Ca5RhAg4 (P4/mmm) was studied in DFT-r2SCAN, where its average Bader charge of Ca equals 1.32 e, its average Bader charge of Rh equals -1.60 e and its average Bader charge of Ag equals -1.25 e.
Na4NiI6F (Cm) was studied in r2SCAN+U+rVV10, where its average Bader charge of Na equals 0.88 e, its average Bader charge of Ni equals 0.80 e, its average Bader charge of I equals -0.57 e and its average Bader charge of F equals -0.91 e.